DFT results

When a 180° domain wall on (10-10) in wurtzite-type ZnO containing an O vacancy (IDB* (zigzag) domain wall, total defect charge q = +2, one per 101 Å² of wall area) is calculated with PBEsol on r2SCAN+rVV10 geometries (remark: not checked against measurements; uncorrected for its images' field, which can attract the wall), the defect–domain-wall binding energy (positive = attractive) is 0.252 eV and the magnitude of ΔE between the domains on either side of the wall is 0.000 eV. We ran HSE06 on Se on the O site (Se_O) in monoclinic hafnium(IV) oxide (P2_1/c) (ground-state structure at each charge state q) (remark: the supercell may bias an open shell's anisotropy; not checked against measurements) and found that its lowest principal value of the force dipole tensor at defect charge q = -1, Fermi level at the top of the valence band (positive when it dilates the crystal) is 3.0 eV, its median eigenvalue of Pij for q = -1 and EF = Ev (positive = lattice expansion) is 14.5 eV and its P1 in the -1 charge state for EF = Ev (elastic dipole principal values ordered P1 ≥ P2 ≥ P3, positive for dilatation of the crystal) is 27.9 eV. We ran transition-state theory on r2SCAN+rVV10 on CF3C2H4SH adsorbed on a-SiO2 with an OH site density of 4.1 sites/nm² (supercell area 1.45 nm², p_gas = 10 Pa) (remark: not checked against measurements; one patch of a glass that a learned potential made; the slab has a lower form) and found that its log10 of the equilibrium site occupancy (fraction of sites) by the intact molecule at 250 °C, neglecting reactions is -6.3. We ran r2SCAN on a freestanding 0.75 nm thick membrane with (100) surface orientation, made of RuAl (ruthenium monoaluminide) (Pm-3m) (5 atomic layers, Al-terminated on both sides, ordered N adlayer of 5.6 atoms/nm² on the top surface, T = 300 K, transport along [010]) (remark: not checked against measurements; the adsorbed layer is unstable against desorbing as molecules) and found that its ballistic conductance per unit width is 6.55 G₀/nm, its ballistic electrical conductance divided by cross-section area is 0.680 ×10¹⁵ S/m², its ballistic conductance per unit area relative to bulk is 0.537, its conductivity relative to bulk at the same constant relaxation time is 0.539 and its G_bal/G_bal,clean along the same crystal direction is 1.36. When interstitial H near the interface of Al2O3 on GaN(0001) (1.3 Å into the GaN from interface 1, the Ga face, (0001), of GaN against Al2O3, bonded to 1 N at charge +1, bonded to 1 Ga at charge -1, Fermi level at the VBM of GaN, against H2 molecules) is calculated with HISS (remark: one site in one model; the H stays a proton, with its electrons on the stack's own atoms; not checked against measurements), the formation energy for a defect charge of 0 is 2.23 eV. We ran PBEsol on HSE06 geometries on a pair made of an interstitial Fe atom and an interstitial H atom (Fe_i–H_i) in diamond cubic elemental silicon (Fd-3m) (charge 0, spin 3/2, about Cs symmetry, nucleus: Si with 4 Si at 2.36 to 2.39 Å and 1 Fe at 2.88 Å, 2.88 Å from the atom with the most spin, mean of 2 alike) and found that its integrated spin magnetization in the atom's Voronoi volume is 0.011 electrons. When Al on La's site in hexagonal La2O3 (P-3m1) (net spin 0 μB at charge 0 and 1 μB at charge -1) is calculated with HSE06 (remark: depends on the cell's size; the host also self-traps holes; such values missed their lab check), the emission linewidth at 0 K for hole capture by the -1 charge state is 0.47 eV. When a Ga atom (neighbours O at 1.86, 1.90, 1.92, 1.98 and 2.07 Å; nearest metal Ga at 2.87 Å; 4.14 Å from the defect) at an O vacancy (charge +1; the missing O was bonded to 1 In and 2 Ga; nearest metals Ga at 1.5 Å, Ga at 2.1 Å, In at 2.2 Å, Ga at 3.4 Å and Ga at 3.4 Å) in amorphous In-Ga oxide (In:Ga = 1:2) is calculated with r2SCAN (remark: a learned potential made the glass; this form is never the stable one in HSE06), the l = 0 component of the spin population in the atom's PAW augmentation sphere is 0.001 electrons, the l = 1 projected spin population in the atom's PAW augmentation sphere is 0.001 electrons and the local d spin magnetization in the PAW sphere is 0.001 electrons.